Relaxed structures from a DFT study of these cases:
- C on O's site with added H near the interface of amorphous Al2O3 on β-Ga2O3(-201)
- C on O's site near the interface of amorphous Al2O3 on β-Ga2O3(-201)

They can include metastable forms and reference structures, such as a clean host or a free molecule. Learned potentials proposed many of the starting structures, and made any amorphous part.

A periodic cell (Al48CGa60O161, charge -2), relaxed in r2SCAN:
270
Lattice="10.5862 0 0 0.3246 10.5813 0 0 0 25.3893" pbc="T T T"
Al 0.455 9.934 0.019
Ga 5.967 8.677 0.119
Ga 3.678 6.651 0.208
Ga 9.874 2.25 0.336
Ga 7.824 0.141 0.406
Ga 1.689 4.229 0.442
O 3.381 4.847 0.81
O 5.45 6.93 0.77
O 7.608 9.068 1.019
O 0.983 2.661 1.071
O 0.399 5.511 1.058
O 4.763 9.945 1.094
O 9.591 0.461 1.164
O 3.881 1.902 1.235
O 6.204 4.015 1.161
O 8.388 6.126 1.154
O 6.651 1.429 1.258
O 2.608 7.688 1.267
O 10.49 8.484 1.294
O 1.849 10.422 1.299
O 8.804 3.383 1.391
Ga 6.456 5.876 2.019
Ga 4.342 3.754 2.086
Ga 2.079 1.592 2.223
Ga 1.044 7.178 2.24
Ga 8.694 8.017 2.175
Ga 3.213 9.265 2.165
Ga 5.068 0.783 2.422
Ga 7.271 2.89 2.487
Ga 9.38 4.94 2.476
Ga 10.847 10.102 2.622
O 2.763 3.205 3.143
O 4.941 5.3 3.118
O 7.122 7.352 3.136
O 9.902 6.708 3.246
O 3.318 0.371 3.289
O 5.506 2.514 3.332
O 7.671 4.628 3.356
O 2.089 6.012 3.399
O 4.302 8.164 3.39
O 1.5 8.82 3.387
O 9.258 9.438 3.428
O 0.631 1.072 3.461
O 10.537 3.912 3.536
O 6.466 10.232 3.482
O 8.341 1.744 3.568
Ga 3.791 6.482 3.965
Ga 5.993 8.518 4.018
Ga 7.798 0.088 4.148
Ga 10.017 2.256 4.143
Ga 1.668 4.348 4.071
Ga 9.771 6.87 5.134
Ga 3.205 0.504 5.16
Ga 5.39 2.632 5.207
Ga 7.575 4.754 5.221
Ga 1.403 8.932 5.241
O 4.916 0.93 5.683
O 7.1 3.054 5.717
O 9.293 5.184 5.691
O 0.885 7.244 5.693
O 3.101 9.395 5.705
O 2.072 1.713 5.931
O 4.235 3.831 5.931
O 1.515 4.476 5.921
O 6.419 5.951 5.935
O 3.685 6.585 5.856
O 8.612 8.046 5.914
O 5.873 8.686 5.886
O 10.806 10.155 5.911
O 7.691 0.243 5.974
O 9.887 2.386 5.975
Ga 4.116 8.336 6.945
Ga 0.52 1.115 6.968
Ga 8.123 2.011 7.018
Ga 2.691 3.237 6.988
Ga 10.305 4.13 6.988
Ga 4.871 5.365 6.962
Ga 1.916 6.217 6.959
Ga 7.071 7.476 6.971
Ga 9.256 9.573 6.966
Ga 6.269 10.469 6.975
O 9.363 0.73 7.924
O 2.545 7.764 7.932
O 6.545 1.442 7.969
O 0.933 2.891 7.973
O 8.734 3.574 7.974
O 3.125 5.008 7.985
O 0.361 5.656 7.973
O 5.294 7.107 7.975
O 7.472 9.214 7.965
O 4.721 9.882 7.95
O 1.594 0.012 8.129
O 10.324 8.472 8.131
O 3.751 2.158 8.177
O 5.923 4.293 8.193
O 8.119 6.396 8.184
Ga 3.252 0.488 8.777
Ga 5.419 2.631 8.819
Ga 7.597 4.746 8.835
Ga 9.799 6.838 8.805
Ga 1.4 8.945 8.766
Ga 9.223 0.887 9.803
Ga 0.789 3.024 9.863
Ga 3 5.132 9.876
Ga 5.192 7.234 9.864
Ga 7.375 9.358 9.853
O 0.436 1.28 10.275
O 9.117 9.683 10.283
O 2.504 3.447 10.377
O 4.694 5.564 10.431
O 6.885 7.673 10.393
O 3.136 0.613 10.621
O 10.276 4.289 10.592
O 4.01 8.417 10.61
O 1.287 9.066 10.609
O 6.136 10.503 10.564
O 5.238 2.78 10.655
O 7.469 4.953 10.672
O 1.849 6.334 10.65
O 9.697 6.978 10.652
C 8.196 1.955 10.911
Ga 1.354 0.282 11.619
Ga 6.467 1.469 11.595
Ga 8.699 3.669 11.637
Ga 10.095 8.742 11.646
Ga 4.642 9.963 11.633
Ga 3.534 2.416 11.669
Ga 0.277 5.759 11.69
Ga 7.893 6.632 11.711
Ga 2.462 7.864 11.652
Ga 5.713 4.525 11.766
Ga 9.029 1.105 12.623
O 1.983 1.814 12.629
O 8.534 8.179 12.64
O 10.653 10.35 12.551
O 4.711 1.172 12.71
O 4.101 3.971 12.674
O 6.31 6.116 12.7
O 2.869 9.611 12.665
O 6.86 3.428 12.833
O 9.124 5.452 12.774
O 0.696 7.552 12.77
O 1.318 4.691 12.867
O 5.674 8.908 12.851
O 7.348 0.438 13.043
O 9.736 2.766 13.045
O 3.454 6.859 12.959
Ga 0.868 3.004 13.46
Ga 2.969 5.167 13.478
Ga 5.147 7.281 13.486
Ga 7.378 9.308 13.457
Al 2.809 9.745 14.433
Al 4.698 1.22 14.517
Al 6.862 3.416 14.578
Al 9.119 5.482 14.6
Al 0.558 7.636 14.579
O 4.462 10.165 14.957
O 1.324 0.268 15.145
O 6.279 1.804 15.094
O 10.764 5.97 15.11
O 2.166 8.239 15.134
O 9.088 1.058 15.2
O 8.498 3.903 15.179
O 0.83 2.994 15.299
O 5.637 4.572 15.257
O 2.885 5.067 15.289
O 8.007 6.685 15.322
O 5.314 7.388 15.331
O 7.264 9.453 15.296
O 3.546 2.312 15.37
O 9.996 8.759 15.366
Al 7.428 0.678 16.016
Al 1.885 1.729 16.043
Al 6.427 6.107 15.96
Al 10.508 10.409 16.044
Al 4.068 3.907 16.102
Al 9.621 2.67 16.171
Al 5.572 9.061 16.18
Al 1.329 5.1 16.421
Al 8.474 8.324 16.423
Al 2.339 8.281 16.929
O 5.648 0.078 17.124
O 0.142 1.367 17.121
O 7.988 2.188 17.194
O 10.441 4.174 17.196
O 8.732 10.162 17.216
O 1.51 6.756 17.339
O 6.737 8.024 17.342
O 3.935 9.02 17.269
O 2.629 4.144 17.441
O 6.922 5.239 17.418
O 1.035 9.411 17.435
O 2.615 1.01 17.567
O 5.085 3.517 17.69
O 9.31 7.196 17.7
Al 4.092 0.111 17.933
Al 6.961 3.403 18.118
Al 1.07 0.373 18.253
Al 8.204 5.952 18.359
Al 7.777 0.596 18.724
Al 3.792 4.108 18.724
Al 0.325 7.437 18.651
Al 10.191 4.106 18.912
O 8.443 4.273 19.031
Al 6.623 8.289 19.095
O 6.588 1.932 19.213
O 10.695 5.752 19.551
O 2.093 7.904 19.645
O 4.336 0.443 19.692
O 4.159 5.555 19.671
O 7.475 6.823 19.72
O 4.92 8.34 19.721
O 7.529 9.662 19.674
O 1.142 0.171 19.939
O 9.11 0.701 19.864
O 0.434 2.885 19.877
O 10.287 8.587 19.912
O 3.471 2.947 20.023
Al 3.602 7.175 20.103
Al 5.183 2.063 20.293
Al 1.916 3.068 20.819
Al 1.21 9.108 20.836
Al 9.028 9.63 20.812
Al 4.393 9.706 20.8
Al 10.498 1.279 20.863
O 5.794 3.723 21.001
Al 5.016 5.301 21.345
Al 0.316 5.828 21.289
Al 7.978 6.503 21.381
O 1.651 4.661 21.675
O 9.231 5.248 21.843
O 4.078 6.868 21.8
O 2.894 9.431 21.775
O 8.627 8.043 21.912
O 10.579 10.252 21.902
O 5.367 1.481 21.999
O 1.565 1.819 21.953
O 0.886 7.325 22.005
O 6.401 6.242 22.075
O 5.524 9.32 22.095
O 9.481 2.215 22.23
O 8.126 10.558 22.31
Al 6.146 0.074 22.741
Al 5.596 3.144 22.776
O 4.284 4.429 22.796
Al 5.475 7.642 22.82
Al 8.882 3.742 22.887
Al 9.253 0.643 23.192
Al 2.633 4.758 23.17
O 7.189 3.707 23.503
Al 3.095 9.406 23.556
Al 1.732 1.713 23.671
Al 0.966 7.367 23.732
Al 8.617 8.293 23.656
O 6.91 7.962 23.987
O 3.051 0.527 24.105
O 2.055 3.4 24.149
O 2.18 6.13 24.216
O 9.852 7.04 24.238
O 4.259 8.152 24.189
O 0.232 1.022 24.349
O 1.517 8.948 24.258
O 5.269 2.421 24.422
O 9.752 4.143 24.399
O 9.407 9.725 24.389
O 6.199 10.498 24.501
O 8.255 1.666 24.672
Al 4.489 0.966 25.146
Al 6.824 2.877 25.154
Al 9.581 5.651 25.29

A periodic cell (Al48CGa60O161, charge +4), relaxed in r2SCAN:
270
Lattice="10.5862 0 0 0.3246 10.5813 0 0 0 25.3893" pbc="T T T"
Al 0.491 9.914 0.004
Ga 5.988 8.645 0.121
Ga 3.714 6.616 0.197
Ga 9.919 2.23 0.318
Ga 7.855 0.106 0.399
Ga 1.743 4.191 0.439
O 3.421 4.819 0.836
O 5.473 6.904 0.791
O 7.638 9.036 1.033
O 1.03 2.627 1.08
O 0.442 5.464 1.072
O 8.424 6.071 1.15
O 4.806 9.91 1.106
O 9.625 0.436 1.165
O 3.93 1.876 1.234
O 6.254 3.971 1.152
O 6.692 1.383 1.277
O 2.642 7.645 1.267
O 10.514 8.454 1.306
O 1.889 10.389 1.295
O 8.876 3.324 1.437
Ga 6.495 5.831 1.981
Ga 4.38 3.717 2.079
Ga 3.247 9.226 2.128
Ga 2.13 1.551 2.2
Ga 1.077 7.128 2.205
Ga 8.733 7.979 2.163
Ga 5.115 0.744 2.393
Ga 7.309 2.85 2.46
Ga 9.421 4.901 2.461
Ga 10.881 10.058 2.6
O 4.996 5.252 3.136
O 7.174 7.292 3.137
O 2.818 3.15 3.177
O 9.936 6.666 3.239
O 3.369 0.336 3.29
O 5.553 2.468 3.349
O 7.714 4.57 3.369
O 2.104 5.997 3.435
O 4.305 8.147 3.415
O 1.531 8.779 3.38
O 0.692 1.012 3.477
O 9.297 9.409 3.467
O 10.567 3.914 3.578
O 6.469 10.219 3.551
O 8.348 1.75 3.651
Ga 3.825 6.444 3.917
Ga 6.024 8.466 3.932
Ga 10.076 2.225 4.043
Ga 1.714 4.315 4.045
Ga 7.825 0.068 4.119
Ga 3.237 0.461 5.121
Ga 9.807 6.805 5.088
Ga 5.4 2.596 5.183
Ga 7.598 4.7 5.192
Ga 1.433 8.884 5.198
O 4.915 0.924 5.8
O 7.075 3.031 5.843
O 9.29 5.157 5.759
O 0.876 7.235 5.76
O 5.882 8.601 5.845
O 3.09 9.396 5.787
O 9.983 2.344 5.927
O 1.534 4.448 5.932
O 3.697 6.553 5.859
O 8.642 7.971 5.901
O 10.841 10.105 5.941
O 7.659 0.278 6.019
O 2.135 1.66 5.971
O 4.265 3.782 5.969
O 6.448 5.871 5.968
Ga 8.325 2.006 6.799
Ga 6.234 10.249 6.797
Ga 0.597 1.058 6.916
Ga 4.878 5.337 6.932
Ga 1.939 6.179 6.931
Ga 7.11 7.375 6.932
Ga 4.114 8.254 6.912
Ga 9.296 9.482 6.887
Ga 2.703 3.214 6.957
Ga 10.361 4.114 6.962
O 9.347 0.701 7.903
O 7.52 9.136 7.864
O 0.936 2.86 7.985
O 8.779 3.463 8.002
O 3.15 4.977 7.992
O 0.405 5.597 8.044
O 5.318 7.083 7.974
O 2.583 7.697 7.992
O 4.778 9.797 8
O 1.559 0.023 8.248
O 10.311 8.468 8.192
O 3.696 2.165 8.257
O 5.919 4.285 8.259
O 8.11 6.353 8.264
O 6.266 1.294 8.51
Ga 3.286 0.431 8.744
Ga 7.639 4.664 8.81
Ga 9.817 6.797 8.788
Ga 1.429 8.887 8.755
Ga 5.165 2.858 9.031
C 6.944 0.832 9.502
Ga 9.452 0.67 9.72
Ga 7.496 9.377 9.701
Ga 0.772 3.124 9.822
Ga 2.965 5.21 9.837
Ga 5.153 7.324 9.821
O 7.749 1.625 10.091
O 0.322 1.419 10.406
O 2.488 3.517 10.407
O 4.664 5.636 10.431
O 6.841 7.838 10.408
O 9.183 9.676 10.363
O 3.233 0.631 10.627
O 1.802 6.383 10.638
O 1.281 9.116 10.618
O 10.168 4.27 10.653
O 7.448 4.826 10.702
O 9.642 6.987 10.664
O 4.004 8.491 10.67
O 5.302 2.771 10.874
Ga 1.313 0.295 11.613
Ga 3.471 2.466 11.724
Ga 0.269 5.811 11.673
Ga 7.861 6.755 11.681
Ga 2.431 7.874 11.661
Ga 10.116 8.707 11.697
Ga 5.649 4.627 11.765
Ga 8.669 3.932 11.888
Ga 4.41 9.997 11.869
O 7.457 0.44 12.595
O 1.91 1.832 12.588
Ga 6.214 1.805 12.624
O 10.668 10.315 12.592
O 9.643 2.577 12.71
O 4.101 4.006 12.726
O 6.305 6.177 12.666
O 8.517 8.236 12.684
O 2.744 9.625 12.708
O 4.539 1.103 12.841
O 1.265 4.71 12.838
O 9.099 5.556 12.795
O 0.677 7.57 12.802
O 5.686 8.964 12.766
O 6.997 3.448 12.931
O 3.433 6.889 12.967
Ga 9.151 0.902 13.262
Ga 0.757 3.028 13.346
Ga 7.346 9.39 13.435
Ga 2.915 5.199 13.501
Ga 5.124 7.34 13.49
Al 2.642 9.764 14.482
Al 9.123 5.679 14.62
Al 0.509 7.729 14.646
O 6.241 1.736 14.724
O 4.318 10.018 14.887
Al 6.996 3.397 14.961
O 8.679 4.038 15.025
O 1.175 0.329 15.125
O 8.935 0.961 15.063
Al 4.598 1.081 15.072
O 10.757 6.072 15.129
O 0.694 2.985 15.154
O 7.154 9.588 15.247
O 5.655 4.55 15.3
O 2.845 5.103 15.294
O 7.927 6.782 15.336
O 5.273 7.412 15.336
O 2.062 8.311 15.257
O 9.877 8.83 15.385
O 3.433 2.335 15.49
Al 7.273 0.741 16.02
Al 6.366 6.122 15.957
Al 1.705 1.772 16.081
Al 10.437 10.449 16.102
Al 9.696 2.969 16.16
Al 3.998 3.951 16.169
Al 5.392 9.08 16.207
Al 8.372 8.361 16.443
Al 1.375 5.288 16.496
O 7.652 2.56 16.634
O 5.274 0.425 16.756
O 10.509 1.524 17.011
Al 2.2 8.461 17.108
O 10.529 4.274 17.188
O 8.578 10.376 17.225
O 3.841 9.156 17.317
O 6.87 5.354 17.445
O 1.406 6.888 17.374
O 6.672 8.294 17.38
O 2.667 4.316 17.486
O 0.848 9.608 17.468
O 2.336 1.122 17.632
O 5.077 3.511 17.707
O 9.227 7.261 17.711
Al 3.845 0.268 17.954
Al 6.922 3.457 18.078
Al 0.632 0.582 18.446
Al 8.207 5.957 18.396
Al 0.241 7.42 18.713
Al 3.822 4.156 18.776
Al 7.938 0.513 18.892
Al 10.248 4.111 18.925
O 8.478 4.222 18.882
O 6.759 1.882 19.087
Al 6.661 8.321 19.18
O 9.541 0.866 19.472
O 4.435 0.466 19.623
O 10.639 5.769 19.568
O 2.143 7.945 19.579
O 4.218 5.6 19.67
O 4.957 8.375 19.733
O 0.562 2.902 19.822
O 7.512 6.829 19.762
O 7.703 9.639 19.775
O 1.291 0.157 19.987
O 3.546 2.938 20.013
O 10.315 8.584 19.957
Al 3.638 7.209 20.133
Al 5.299 2.067 20.231
Al 2.004 3.067 20.826
Al 1.306 9.117 20.818
Al 4.436 9.756 20.802
Al 0.043 1.27 20.94
O 5.884 3.718 20.906
Al 9.085 9.397 21.031
Al 5.056 5.29 21.326
Al 0.349 5.8 21.318
Al 7.996 6.421 21.433
O 1.698 4.654 21.663
O 9.267 5.181 21.837
O 4.108 6.854 21.814
O 2.954 9.413 21.78
O 5.47 1.459 21.927
O 10.581 10.238 21.865
O 1.592 1.829 21.963
O 0.934 7.304 21.996
O 8.679 7.931 22.015
O 6.419 6.206 22.098
O 5.581 9.309 22.078
O 9.502 2.166 22.18
O 8.178 10.524 22.277
Al 6.198 0.053 22.743
Al 5.648 3.112 22.728
O 4.319 4.358 22.715
Al 5.499 7.628 22.829
Al 8.924 3.687 22.885
Al 9.271 0.626 23.207
Al 2.693 4.739 23.16
O 7.228 3.674 23.467
Al 3.136 9.386 23.568
Al 1.777 1.701 23.687
Al 1.026 7.337 23.73
Al 8.652 8.198 23.773
O 6.933 7.92 24.011
O 3.089 0.51 24.101
O 2.105 3.387 24.147
O 2.25 6.107 24.215
O 4.304 8.145 24.203
O 0.26 0.999 24.333
O 9.921 6.975 24.265
O 1.55 8.928 24.251
O 5.304 2.392 24.38
O 9.788 4.06 24.413
O 9.435 9.687 24.387
O 6.25 10.478 24.502
O 8.283 1.637 24.66
Al 4.53 0.952 25.124
Al 6.851 2.854 25.112
Al 9.631 5.579 25.295

A periodic cell (Al48CGa60O161, charge +2), relaxed in r2SCAN:
270
Lattice="10.5862 0 0 0.3246 10.5813 0 0 0 25.3893" pbc="T T T"
Al 0.476 9.924 0.019
Ga 5.98 8.654 0.136
Ga 3.701 6.631 0.214
Ga 9.903 2.242 0.326
Ga 7.843 0.12 0.408
Ga 1.724 4.208 0.443
O 3.407 4.832 0.831
O 5.464 6.916 0.801
O 7.629 9.049 1.036
O 1.013 2.64 1.076
O 0.426 5.482 1.075
O 4.791 9.927 1.111
O 9.613 0.45 1.165
O 3.915 1.887 1.244
O 6.232 3.988 1.167
O 8.406 6.087 1.164
O 6.679 1.404 1.275
O 2.631 7.667 1.276
O 10.501 8.475 1.315
O 1.878 10.407 1.306
O 8.844 3.35 1.421
Ga 6.48 5.853 2.012
Ga 4.366 3.735 2.086
Ga 2.11 1.571 2.217
Ga 1.062 7.154 2.223
Ga 8.715 8.006 2.19
Ga 3.234 9.247 2.156
Ga 5.099 0.761 2.413
Ga 7.293 2.868 2.477
Ga 9.398 4.922 2.479
Ga 10.863 10.084 2.618
O 4.973 5.273 3.138
O 2.794 3.179 3.164
O 9.919 6.691 3.249
O 7.151 7.325 3.153
O 3.357 0.359 3.309
O 5.537 2.486 3.356
O 7.695 4.589 3.382
O 2.098 6.012 3.423
O 4.307 8.165 3.419
O 1.52 8.804 3.389
O 0.664 1.045 3.471
O 9.273 9.441 3.464
O 6.466 10.238 3.546
O 8.338 1.758 3.635
O 10.553 3.92 3.565
Ga 3.812 6.467 3.937
Ga 6.013 8.499 3.992
Ga 10.05 2.244 4.085
Ga 1.694 4.337 4.051
Ga 7.807 0.091 4.165
Ga 9.79 6.844 5.11
Ga 3.245 0.487 5.155
Ga 5.395 2.618 5.2
Ga 7.584 4.723 5.22
Ga 1.423 8.913 5.218
O 9.287 5.18 5.739
O 0.881 7.246 5.736
O 4.924 0.949 5.824
O 7.074 3.044 5.845
O 3.091 9.412 5.772
O 2.099 1.689 5.935
O 9.937 2.367 5.947
O 4.244 3.816 5.94
O 1.517 4.472 5.924
O 6.435 5.928 5.941
O 3.692 6.584 5.857
O 8.626 8.022 5.895
O 5.88 8.676 5.885
O 10.815 10.132 5.915
O 7.652 0.31 6.041
Ga 0.567 1.081 6.919
Ga 8.277 2.009 6.905
Ga 2.68 3.237 6.946
Ga 4.868 5.371 6.925
Ga 1.925 6.209 6.949
Ga 7.094 7.438 6.947
Ga 4.119 8.301 6.929
Ga 9.284 9.52 6.928
Ga 10.338 4.134 6.97
Ga 6.259 10.348 6.951
O 9.371 0.709 7.906
O 7.532 9.173 7.91
O 0.924 2.879 7.972
O 8.764 3.516 7.992
O 3.139 5 7.978
O 0.388 5.623 8.027
O 5.321 7.119 7.968
O 2.578 7.726 7.982
O 4.749 9.829 8.025
O 10.334 8.454 8.149
O 1.55 0.018 8.197
O 3.666 2.171 8.2
O 5.912 4.309 8.188
O 8.111 6.382 8.222
O 6.361 1.304 8.575
Ga 3.245 0.463 8.757
Ga 7.609 4.708 8.785
Ga 9.803 6.818 8.797
Ga 1.418 8.906 8.771
Ga 5.231 2.779 8.872
Ga 9.429 0.731 9.75
Ga 0.785 3.106 9.822
Ga 2.991 5.204 9.836
Ga 5.2 7.388 9.82
Ga 7.526 9.488 9.777
C 6.791 0.871 9.912
O 7.97 1.728 10.228
O 9.286 9.648 10.317
O 0.389 1.393 10.377
O 2.469 3.535 10.416
O 4.661 5.723 10.416
O 6.891 7.862 10.4
O 3.151 0.636 10.609
O 10.167 4.256 10.617
O 1.816 6.37 10.644
O 1.315 9.095 10.626
O 5.164 2.992 10.696
O 7.453 4.887 10.653
O 9.655 6.969 10.666
O 4.034 8.529 10.667
Ga 1.346 0.303 11.611
Ga 2.464 7.873 11.643
Ga 6.263 1.597 11.727
Ga 3.485 2.481 11.727
Ga 5.623 4.633 11.682
Ga 0.265 5.786 11.665
Ga 7.872 6.741 11.672
Ga 10.126 8.717 11.71
Ga 8.65 3.851 11.773
Ga 4.447 10.031 11.856
O 4.675 1.128 12.626
O 1.944 1.832 12.628
O 10.702 10.321 12.602
O 7.471 0.44 12.695
O 9.665 2.589 12.716
O 6.928 3.273 12.674
O 4.1 4.029 12.718
O 6.319 6.126 12.672
O 8.522 8.223 12.687
O 2.783 9.621 12.707
O 1.258 4.702 12.846
O 9.077 5.476 12.776
O 0.675 7.543 12.796
O 5.694 8.94 12.776
O 3.442 6.893 12.972
Ga 9.153 0.914 13.237
Ga 0.769 3.016 13.37
Ga 7.346 9.399 13.444
Ga 2.913 5.2 13.488
Ga 5.149 7.316 13.476
Al 6.835 3.398 14.502
Al 2.705 9.742 14.473
Al 9.088 5.566 14.605
Al 0.504 7.666 14.62
O 4.376 10.047 14.894
O 6.302 1.77 14.97
O 8.504 3.928 15.003
O 9.045 0.963 15.072
O 10.725 6.004 15.12
O 1.233 0.278 15.15
O 0.677 2.953 15.184
O 5.626 4.537 15.197
O 2.076 8.268 15.214
Al 4.7 1.073 15.265
O 2.824 5.069 15.286
O 7.95 6.735 15.319
O 5.303 7.385 15.33
O 7.188 9.584 15.272
O 9.912 8.792 15.373
O 3.455 2.298 15.525
Al 6.393 6.058 15.902
Al 7.446 0.771 16.015
Al 1.718 1.736 16.107
Al 4.003 3.931 16.139
Al 10.515 10.39 16.081
Al 9.622 2.845 16.187
Al 5.427 9.053 16.218
Al 8.388 8.372 16.441
Al 1.337 5.215 16.477
O 5.241 0.332 16.883
O 10.582 1.442 17.023
O 7.962 2.353 16.962
Al 2.211 8.382 17.042
O 10.474 4.221 17.187
O 8.635 10.276 17.215
O 3.833 9.064 17.313
O 6.892 5.304 17.401
O 1.408 6.829 17.36
O 6.684 8.263 17.39
O 2.661 4.269 17.48
O 0.873 9.515 17.483
O 2.353 1.054 17.661
O 5.104 3.51 17.673
O 9.232 7.248 17.711
Al 3.823 0.165 18.01
Al 6.976 3.412 18.075
Al 0.653 0.504 18.444
Al 8.179 5.963 18.38
Al 3.842 4.134 18.749
Al 0.247 7.421 18.693
Al 7.939 0.555 18.829
Al 10.217 4.109 18.929
O 8.453 4.265 18.963
O 6.717 1.878 19.15
Al 6.662 8.342 19.173
O 9.537 0.836 19.48
O 10.659 5.763 19.564
O 2.132 7.9 19.619
O 4.392 0.443 19.68
O 4.231 5.577 19.667
O 4.953 8.373 19.743
O 0.539 2.908 19.843
O 7.494 6.843 19.754
O 7.696 9.67 19.752
O 1.285 0.124 20.006
O 3.544 2.94 20.011
O 10.308 8.569 19.961
Al 3.646 7.186 20.12
Al 5.274 2.05 20.262
Al 1.996 3.076 20.819
Al 1.291 9.082 20.84
Al 4.414 9.73 20.837
Al 10.624 1.269 20.93
O 5.867 3.705 20.955
Al 9.072 9.426 21
Al 5.055 5.281 21.338
Al 0.349 5.808 21.309
Al 7.994 6.434 21.417
O 1.699 4.663 21.667
O 9.265 5.199 21.844
O 4.11 6.847 21.811
O 2.936 9.398 21.814
O 10.565 10.242 21.872
O 5.436 1.457 21.966
O 1.593 1.834 21.962
O 0.913 7.313 22.013
O 8.657 7.954 22.003
O 6.422 6.206 22.102
O 5.574 9.3 22.098
O 9.496 2.175 22.187
O 8.162 10.534 22.282
O 4.313 4.375 22.748
Al 6.184 0.053 22.754
Al 5.637 3.116 22.753
Al 5.494 7.619 22.838
Al 8.915 3.699 22.888
Al 9.262 0.631 23.206
Al 2.681 4.747 23.169
O 7.221 3.682 23.489
Al 3.12 9.386 23.594
Al 1.767 1.706 23.688
Al 1.002 7.341 23.746
Al 8.637 8.213 23.761
O 6.922 7.922 24.021
O 3.078 0.513 24.115
O 2.091 3.393 24.151
O 2.227 6.113 24.222
O 4.29 8.139 24.212
O 0.251 1.004 24.335
O 9.896 6.986 24.272
O 1.533 8.93 24.271
O 5.296 2.399 24.404
O 9.78 4.078 24.413
O 9.423 9.695 24.39
O 6.238 10.481 24.512
O 8.275 1.643 24.663
Al 4.52 0.956 25.144
Al 6.844 2.862 25.139
Al 9.608 5.59 25.307
